First-principles data

Calculations on the band of the C-N stretch of NH bonded to C and Hf (mixed with the bend of CH bonded to two C; one mode per cell) at the reacting site after the step OH* + aniline → NHPh* + H2O on hydroxylated monoclinic HfO₂(1̄11) slab carrying 2.3 bridging and 2.3 terminal OH groups per square nanometer (slab model with a cell area of 1.3 nm²) with PBEsol (remark: the product may have lower forms) yield an average length of the stretching bonds of 1.394 Å.

With RPBE, we obtain for a regular In-O bond near the interface of amorphous Al2O3 on amorphous InGaZn4O7 (2.0 Å into the amorphous InGaZn4O7 from interface 2, total charge 0, reaction: among the atoms of In-O + HF, a step that breaks In-O, Zn-F, Zn-O, Zn-O, O-H and Al-O and forms In-F, Zn-O, Zn-O, Zn-F, O-Al, Al-O and O-H) (remark: one path at one site in one model; not checked against measurements) a reaction energy of -0.34 eV.

With LAK on r2SCAN geometries, we obtain for an In atom (bonded to 5 O; to 6 O without the defect; 2.45 Å from the defect) at an O vacancy (charge 0; the missing O was bonded to 3 In and 1 Zn; nearest metals Zn at 1.6 Å, In at 2.0 Å, In at 2.2 Å, In at 2.4 Å and In at 3.6 Å) in amorphous indium gallium zinc oxide with an atomic ratio of In:Ga:Zn = 5:1:3 (remark: such values missed their lab check, which had only other elements; a learned potential made the glass; it may ionize in a larger cell) a ¹¹⁵In quadrupolar coupling constant C_Q of 167 MHz.

Calculations on gaseous Ni(MeCp)2 (name: bis(methylcyclopentadienyl)nickel) with r2SCAN-D4//ωB97X-D3(BJ) (remark: the singlet is spin-contaminated, so the true gap is probably about twice this) yield an E(singlet) − E(triplet) of 0.34 eV.

With HSE06, we obtain for the self-trapped-hole peroxide state (q = +2) in a-In-Ga-Zn-O with In:Ga:Zn = 3:2:1 (on atoms within a few Å of an O site at the VBM, initially bonded to Zn (1.90 Å), In (2.08 Å) and In (2.10 Å)) (remark: a learned potential made the glass; not checked against measurements, and a related check on crystals missed; a single hole may be bound too weakly; one site in one model) a defect correlation energy U_eff of -0.57 eV.

Calculations on the reaction Hf(NMe2)4 → Hf(NMe2)3* + NMe2* (Hf(NMe2)4 = tetrakis(dimethylamido)hafnium) at a full inhibitor layer of butylphosphonic acid (bound by BuPO3H2 → PC4H10O3* + H*; 3.8 per nm²) on bare TiSi₂(001) in the C54 phase (at a gas pressure of 10 Pa, in a 1.57 nm² simulation cell) with transition-state theory on r2SCAN+rVV10 (remark: not checked against measurements; from a constrained structure, not a true saddle; the slab has a lower form; the top may be a constrained point on the way into the layer; with estimated vibrations) yield a log10 of the prefactor of the reaction from the adsorbed state in s⁻¹ at 250 °C of 8.1 and a log10 of the first-order rate constant for reaction of the adsorbed species, in s⁻¹, at 250 °C of -10.7.

Calculations on a Ga atom (with a share of the trapped electrons; neighbours O at 1.90, 1.92 and 1.92 Å; nearest metal Zn at 2.45 Å; 1.6 Å from the defect) at an O vacancy (charge 0; the missing O was bonded to 1 Ga and 2 Zn; nearest metals Zn at 1.6 Å, Ga at 1.6 Å, Zn at 2.2 Å, Zn at 2.6 Å and Ga at 3.3 Å) in amorphous indium gallium zinc oxide with an atomic ratio of In:Ga:Zn = 1:3:6 with HSE06 on r2SCAN geometries (remark: such values missed their lab check; a learned potential made the glass) yield a nuclear quadrupole coupling constant C_Q of ⁷¹Ga of -24.0 MHz and a η (EFG) of 0.23.

Calculations on the dissociation of adsorbed PO into O and P adatoms on Si-terminated PtSi(011) (lattice constants b < a < c) with r2SCAN+rVV10//rev-vdW-DF2 (remark: not checked against measurements; the surface itself rearranges) yield a reaction energy for separately adsorbed reactants and products of 0.67 eV.